Calculated properties

Neutral O at an interstitial site (O_i) in ScSiZr in No. 129 (24-atom supercell, referenced to the pure elements) was studied in DFT-r2SCAN, where its defect formation energy equals -4.92 eV.
A neutral C vacancy (site 6 of 8) in Zr3Ta5C8 in Cm (48-atom cell, from the pure elements) was studied in PET-OMat-S (machine-learned potential), where its defect formation energy equals 0.76 eV.
Within DFT-PBEsol, a neutral Zn vacancy (5-fold site) in Y2AuZn5 in P21/m (32-atom cell, from the pure elements) is found to have a defect formation energy of 1.23 eV.
Within DFT-PBEsol, a neutral vacant La site (VLa) in GaLa2Sb4 in No. 115 (28-atom supercell, referenced to the pure elements) is found to have a defect formation energy of 3.61 eV.
Within OFR2, a neutral Sn vacancy (site 1 of 2) in Ti2Sn2SSe7 in P3m1 (36-atom cell, from the pure elements) (remark: doubtful: it includes the strain energy of another functional's geometry) is found to have a defect formation energy of 4.31 eV.
A neutral Hf-on-Ti antisite (HfTi) in Ge2Hf3SiTi3 in No. 157 (27-atom supercell, referenced to the pure elements) was studied in r2SCAN+SOC (remark: doubtful: it includes the strain energy of another functional's geometry), where its defect formation energy equals 0.39 eV.
Within DFT-PBEsol, a neutral vacant Mn site (VMn) in CsLiMnTe2 in No. 119 (45-atom supercell, referenced to the pure elements) (remark: not the ground state) is found to have a defect formation energy of 0.59 eV.
Within DFT-PBEsol, a neutral vacant Al site (VAl) in AlCuGa4 in No. 140 (24-atom supercell, referenced to the pure elements) is found to have a defect formation energy of 0.05 eV.